Simulation summary

Crystal & System & Theory & Remark & Result \\
\hline
Si$_{4}$O$_{5}$N$_{2}$ film on the Si(001) substrate & N dangling bond (backed by two Si) with S in place of the N (charge 0; 4.0 Å into the amorphous Si4O5N2 from the interface; nearest its centre are S at 0.0 Å, Si at 2.1 Å and Si at 2.1 Å) in a stack & PBEsol on HSE06 geometries & atoms' shifts narrowly missed their lab check; one small model of the interface & defect-induced Si 2p core-level binding energy shift (initial-state approximation, mean of 2 atoms at 2.1 Å from the defect centre) 0.23 eV; initial-state O 1s XPS shift produced by the defect at a single atomic site 2.9 Å from its center -0.02 eV; initial-state O 1s XPS shift produced by the defect at a single atomic site 3.0 Å from its center 0.14 eV; initial-state N 1s XPS shift produced by the defect at a single atomic site 3.1 Å from its center -0.06 eV; defect-induced chemical shift of the oxygen 1s binding energy (initial state, one atom, lower-valued of 2 environments at 3.1 Å from the defect centre) -0.15 eV; defect-induced initial-state O 1s binding-energy shift for one atom 3.1 Å from the defect center (higher-valued of 2 site types at that distance) 0.16 eV \\
Si$_{3}$N$_{4}$ on polar GaN surfaces & N vacancy (charge +1; 5.3 Å into the amorphous Si3N4 from the interface at the N face (000-1) of GaN; nearest its centre are Si at 1.4 Å, Si at 2.0 Å and N at 2.3 Å) in a stack & PBEsol on HSE06 geometries & atoms' shifts narrowly missed their lab check; one small model of the interface; includes a wider rearrangement of the stack; atoms move off their sites; a bond of the stack has broken & initial-state Si 2p XPS shift produced by the defect at a single atomic site 1.4 Å from its center -0.02 eV; initial-state Si 2p XPS shift produced by the defect at a single atomic site 2.0 Å from its center 0.24 eV; initial-state N 1s XPS shift produced by the defect at a single atomic site 2.3 Å from its center 0.17 eV; defect-induced chemical shift of the nitrogen 1s binding energy (initial state, one atom, lower-valued of 2 environments at 2.4 Å from the defect centre) -0.61 eV; defect-induced initial-state N 1s binding-energy shift for one atom 2.4 Å from the defect center (higher-valued of 2 site types at that distance) 0.16 eV; initial-state Si 2p XPS shift produced by the defect at a single atomic site 2.7 Å from its center -0.65 eV \\
SiO2 on Si(001) (model 3) & regular Si-Si bond with added NH (charge 0; 1.2 Å into the Si from the interface; nearest its centre are N at 0.2 Å, H at 1.1 Å and Si at 1.6 Å) in a stack & PBEsol on HSE06 geometries & atoms' shifts narrowly missed their lab check; one small model of the interface & initial-state Si 2p XPS shift produced by the defect at a single atomic site 5.1 Å from its center 0.04 eV \\
SiO$_{2}$/4H-SiC(1$\bar{1}$00) interface & interstitial C (charge +1; spin moment 1 μB; 1.1 Å into the amorphous SiO2 from the interface; nearest its centre are C at 0.0 Å, O at 1.1 Å and C at 1.3 Å) in a stack & PBEsol on HSE06 geometries & atoms' shifts narrowly missed their lab check; one small model of the interface; includes a wider rearrangement of the stack; atoms move off their sites & initial-state Si 2p XPS shift produced by the defect at a single atomic site 2.9 Å from its center 1.10 eV; initial-state O 1s XPS shift produced by the defect at a single atomic site 3.1 Å from its center 0.60 eV; initial-state C 1s XPS shift produced by the defect at a single atomic site 3.2 Å from its center 0.62 eV; initial-state C 1s XPS shift produced by the defect at a single atomic site 3.4 Å from its center 0.64 eV; initial-state Si 2p XPS shift produced by the defect at a single atomic site 3.4 Å from its center 0.65 eV; initial-state C 1s XPS shift produced by the defect at a single atomic site 3.5 Å from its center 0.45 eV \\
Al$_{2}$O$_{3}$ film on the Si(001) substrate & O vacancy with added 2 H (charge 0; 0.2 Å into the Si from the interface; nearest its centre are Si at 1.0 Å, H at 1.4 Å and O at 1.4 Å) in a stack & PBEsol on HSE06 geometries & atoms' shifts narrowly missed their lab check; one small model of the interface; includes a wider rearrangement of the stack & initial-state Si 2p XPS shift produced by the defect at a single atomic site 4.1 Å from its center -0.13 eV; initial-state O 1s XPS shift produced by the defect at a single atomic site 4.2 Å from its center 0.17 eV; initial-state O 1s XPS shift produced by the defect at a single atomic site 4.5 Å from its center 0.13 eV; initial-state O 1s XPS shift produced by the defect at a single atomic site 4.8 Å from its center 0.08 eV; initial-state Al 2p XPS shift produced by the defect at a single atomic site 5.1 Å from its center 0.15 eV; initial-state Si 2p XPS shift produced by the defect at a single atomic site 5.1 Å from its center 0.09 eV \\